Co (cobalt) (space group #194), bound vacancy–oxygen pair, ferromagnetic phase, 5 Co in the first coordination shell of O by RPBE -> shortest O-Co distance 1.90 Å, distance of O from the nearest ideal Co site (a vacated one) 1.49 Å